When monoclinic AgCu3Se2 (C2/m, no. 12) is calculated with r²SCAN+SOC (remark: doubtful: it includes the strain energy of another functional's geometry), the energy of formation is -0.1 eV per atom.